| Crystal | Symmetry | System | Functional | Remark | Result |
|---|---|---|---|---|---|
| BaAlGaO4 | Cc | - | PBEsol | - | formation energy per atom -2.67 eV atom⁻¹ |
| Ba2SrMg2Bi4 | C2/m | - | GAM | doubtful: it relaxed to a cell whose proportions differ from the given one's by over 8% | volume per atom 37.0 Å³/atom |
| RhPdAs | F-43m | - | PBEsol | without LO-TO splitting | highest optical phonon frequency at Γ 225 cm^-1 |
| InGa2NAs2 | Imm2 | - | TASK | - | average DOS within approximately ±0.2 eV of the Fermi level 0.027 states/eV per atom |
| BaAu2Ga2 | I4/mmm | +1.5% uniaxial strain along [001] | HSE12 | without LO-TO splitting | highest optical phonon frequency at Γ 161 cm^-1 |
| SrAg2Se2 | I4/mmm | - | PBEsol | - | electron band mass 0.08 m_0 |
| Ba4MgSe5 | R-3m | - | PBEsol | - | hole effective mass (harmonic mean over directions) 0.513 m_0; arithmetic mean of the Voigt and Reuss shear moduli 20.11 GPa; modulus of elasticity (Hill average) 52.24 GPa; second-order elastic constant C11 62.96 GPa; second-order elastic constant C12 32.68 GPa |
| Al4NP2As | Pmm2 | - | r2SCAN+D3(BJ)-ATM | doubtful | ⟨ε_∞⟩ 7.702; mean long-wavelength refractive index 2.775 |
| LaRhZnGe2 | I-4m2 | - | SevenNet-l3i5 (machine-learned potential) | without LO-TO splitting | highest optical phonon frequency at Γ 214 cm^-1 |
| AgSn2 | Pnnm | - | r2SCAN-L | doubtful: it includes the strain energy of another functional's geometry | formation energy per atom 0.19 eV atom⁻¹ |
| Ca2RhSi | Amm2 | - | LDA+SOC | - | average DOS within approximately ±0.2 eV of the Fermi level 0.530 states/eV per atom; average Fermi velocity 3.899 10⁵ m/s |
| RbYSeTe | R3m | - | TASK | - | hole effective mass (harmonic mean over directions) 0.505 m_0 |
| CaPd2AsP3 | Imm2 | +2.4% biaxial strain in the (001) plane, other dimensions held | r²SCAN | - | nearest-neighbor distance averaged over all atoms 2.405 angstrom; shortest Pd–neighbor distance in the first coordination shell 2.387 angstrom; largest Pd–ligand distance in the first coordination shell 2.835 angstrom |
| ZrTiSnTe6 | P3m1 | - | LDA | - | formation energy per atom -0.57 eV atom⁻¹ |
| Mg2CdZn2S5 | R3m | - | MS0 | - | electron band mass 0.22 m_0 |
| BaAlBSnO6 | R3 | - | PBEsol | - | static dielectric constant ε_0 16.3 |